First-principles data

GeIrSiTi (P4mm, no. 99) | GGA-PBEsol | average DOS within approximately ±0.2 eV of the Fermi level 0.573 states/eV per atom | mean Fermi speed 3.645 10⁵ m/s | stiffness matrix element C11 290.0 GPa | stiffness matrix element C12 118.7 GPa | stiffness matrix element C13 128.8 GPa | stiffness matrix element C33 256.1 GPa
Si4C3Ge (I-42m), +0.5% uniaxial strain along [110] | GGA-PBEsol | strain energy 0.282 meV per atom | σ (uniaxial, tension positive) 1.522 GPa
rock-salt CaO (Fm-3m), at 8 GPa | LDA | average electronic part of the relative permittivity 3.924 | zero-frequency electronic refractive index (directional average) 1.981 | optical anisotropy Δn (n$_{e}$ − n$_{o}$) 0.000; vs experimental value: CaO (NaCl type, Fm-3m) at ambient pressure: electronic permittivity 3.28; CaO (lime, Fm-3m) at ambient pressure: refractive index 1.838 (at 589 nm)
Ta$_{4}$V$_{3}$ (P6/mmm, no. 191) | SevenNet-l3i5 (machine-learned potential) | average volume per atom 16.5 Å³ per atom
CdHfScZn (P4mm, no. 99) | r²SCAN | ρ$_{calc}$ 8.495 g cm⁻³ | average nearest-neighbor distance ⟨d$_{NN}$⟩ 2.901 Å | lattice parameter a 3.285 Å | unit-cell edge length c 7.266 Å | average of the 12 shortest interatomic distances from the Cd site 3.123 Å
HfZn$_{3}$ (Pm$\bar{3}$m, no. 221) | r²SCAN (remark: without LO-TO splitting) | highest Γ-point phonon frequency 195 cm⁻¹
Al$_{2}$Ru$_{3}$W (P4/mmm, no. 123), under biaxial strain of +2% in the (100) plane | PET-OMat-S (machine-learned potential) | lowest zone-center optical phonon frequency (negative if imaginary) 97.08 cm⁻¹
SnCd5S2Te4 (Cm), on the lattice of SnGe5S2Te4 | GGA-PBEsol (remark: without LO-TO splitting) | highest Γ-point phonon frequency 194 cm⁻¹